r²SCAN+rVV10 run on SiO2(101) (α-cristobalite, 4.9 single silanols/nm²), band of the torsion of OH bonded to Si (one mode per cell) at the reacting site after the step O-HfCl3* + iPrOH → O-HfCl2(OiPr)* + HCl (earlier: HfCl4 binds at O-H and loses Cl as HCl), simulation cell of 1.6 nm² (remark: such values missed their lab check in r2SCAN+rVV10; the product may have lower forms) finished: harm. freq. = 537 1/cm, harmonic wavenumber after deuteration (H → D) = 388 1/cm
r²SCAN run on cubic BAs in F-43m, C(As) defect, charge -1, Td symmetry, local vibrational mode: the 4th highest of 4, 3-fold degenerate, in a phonon gap finished: fractional contribution of the defect's carbon atom to the kinetic energy of the mode = 0.31, kinetic energy fraction of the mode localised on the largest contributor of the 4 B neighbours at 1.73 Å from the defect C = 0.14, 2nd largest fractional contribution to the mode kinetic energy among the 4 B neighbours 1.73 Å away from the C of the defect = 0.14, fraction of the mode's kinetic energy on a B atom 1.73 Å from the defect's C atom (3rd largest fraction among 4 such atoms) = 0.13, kinetic energy fraction of the mode localized on the 4th largest contributor of the 4 B neighbors at 1.73 Å from the defect C = 0.13
r²SCAN run on Mo in Im-3m, cleavage along a (100) plane decorated with H interstitials, hydrogen sheet concentration 2.52/nm², equivalent to 1 in every 4 primitive planar cells, neutral supercell, split at an interlayer distance of 1.58 Å and then relaxed, H on the exposed face (remark: r2SCAN probably overstates the clean faces' magnetism) finished: q_Bader(H) = -0.48 e, shortest hydrogen-molybdenum distance = 1.922 Å, vertical position of H with respect to the outermost host atom (positive outward) = 1.42 Å
binary-encounter-Bethe (BEB) theory on G0W0 levels//ωB97X-D3(BJ) run on gaseous WPhCl5, name: pentachloro(phenyl)tungsten (remark: not checked against measurements) finished: total cross section for ionization by electron impact at 10 eV = 0.205 Å², total cross section for ionization by electron impact at 12 eV = 1.51 Å², total cross section for ionization by electron impact at 15 eV = 6.03 Å², total cross section for ionization by electron impact at 20 eV = 14.7 Å², total cross section for ionization by electron impact at 30 eV = 26.3 Å², total cross section for ionization by electron impact at 50 eV = 35.1 Å²
PBEsol on r²SCAN+rVV10 geometries run on slab of Pca2_1 Hf0.5Zr0.5O2(001) in contact on both sides with the Si face of short-circuited CoSi2(001) electrodes, ordered-alloy film of 12 cation layers, fluorite-structure CoSi2 strained to the film lattice, monodomain with sharp interfaces, polarization relative to the cubic fluorite phase (remark: not checked against measurements; the electrode is strained by up to 5.1%) finished: out-of-plane internal field E_int in the film (positive if parallel to the polarization) = 0.1 MV/cm
HSE06-D3(BJ)//r²SCAN+rVV10 run on LaCl3(10-10) slab, reaction La* + DME(g) → La(DME)* (DME = 1,2-dimethoxyethane) at a top La atom (originally bonded to 8 Cl), cell area 1.96 nm² (remark: not checked against measurements) finished: ligand-uptake reaction energy = -1.27 eV
r²SCAN run on 4H-SiC in P63mc, P(Si)–O(i), 4H polytype, charge -1, Cs symmetry, local vibrational mode: the 3rd highest of 5, in a phonon gap (remark: its lab check passed, but had no case like this) finished: harm. freq. = 661 1/cm, harmonic vibrational frequency with carbon-13 substituted for carbon-12 at a neighbouring site 1.88 Å from the defect's phosphorus atom = 647 1/cm
PBEsol on r²SCAN geometries run on ScAl in Pm-3m, W migration by the vacancy mechanism, starting from W on Sc's site and a vacancy of Sc, whose lowest pair has W moved to Al's site (remark: not checked against measurements; the host rearranges differently round the pair and the lone vacancy) finished: Eb(solute–vacancy), with Eb > 0 for attraction = 0.72 eV